Calculated properties

LiTl2CrBr6 in P21/c; r2SCAN+U+rVV10; electric field gradient V_zz at Cr -0.085 ×10²¹ V/m²; EFG asymmetry parameter η at the Cr site 0.32; magnitude of the Cr quadrupole coupling constant 0.308 MHz; max. NQR freq. (Cr) 0.156 MHz
Sc5Ru4Au intermetallic in P4/mmm; DFT (r2SCAN); Sc 3d partial density of states at the Fermi level per eV per Sc atom 0.40; Ru 4d partial density of states at the Fermi level per eV per Ru atom 0.33; Au 5d partial density of states at the Fermi level per eV per Au atom 0.033
AgAs3S5 in C2/m; DFT (r2SCAN); n-type DOS effective mass 0.28 mₑ; effective DOS N_c (T = 300 K) 3.7e+18 cm^-3; energy distance from the lowest conduction band to the next 0.07 eV; hole effective mass 0.62 mₑ; effective hole mass for density of states calculations 0.84 mₑ; N_v at 300 K 1.9e+19 cm^-3
Mg2FeIr5B2 in P4/mbm; DFT (r2SCAN); electric field gradient V_zz at Mg -0.43 ×10²¹ V/m²; EFG asymmetry parameter η at the Mg site 0.51; magnitude of the Mg quadrupole coupling constant 2.07 MHz; max. NQR freq. (Mg) 0.594 MHz; electric field gradient V_zz at Fe 0.55 ×10²¹ V/m²; EFG asymmetry parameter η at the Fe site 0.62
Y2Pt6ZnB in R-3m; DFT (r2SCAN); CIE L* 78; CIELAB a* 0.00; CIE b* -4; metric chroma C*_ab 4
TiFe2P2 (titanium iron phosphide) in P-3m1; DFT (r2SCAN); CIE L* 76; CIELAB a* 0.00; CIE b* 1; metric chroma C*_ab 1
MgRuSn intermetallic in I4mm; DFT (r2SCAN); elastic constant C11 212 GPa; elastic constant C12 90.1 GPa; elastic constant C13 78.2 GPa; elastic constant C33 149 GPa; elastic constant C44 109 GPa; elastic constant C66 94.4 GPa
Y2MoC2 (yttrium molybdenum carbide) in P4_2/mnm; DFT (r2SCAN); Im ε_inter at ħω = 3 eV 10; Im ε_inter at ħω = 5 eV 8.6
CuPt-ordered InGaSb2; r2SCAN+rVV10; real part of the relative permittivity at 633 nm 13; Im(ε) at 633 nm 14
Hf3MnRu2 intermetallic in P4/mmm; DFT (r2SCAN); magnetic moment per atom 0.00 μB per atom
K2NiCr2Se6 (potassium nickel chromium selenide) in C2/m; r2SCAN shifted to the HSE06 gap; refractive index in the long-wavelength limit 3.16; electronic contribution to the dielectric constant 9.99; index of refraction at 589 nm 2.67; Δn (long-wavelength limit) 0.800; optical anisotropy Δn (589 nm) 0.285; absorption threshold for vertical transitions at α = 1 μm⁻¹ 1.05 eV
V3SI7 in Cm; r2SCAN+U+rVV10; average atomic basin volume of vanadium from Bader analysis 11.4 Å³; average atomic basin volume of sulfur from Bader analysis 29.9 Å³; average atomic basin volume of iodine from Bader analysis 41.0 Å³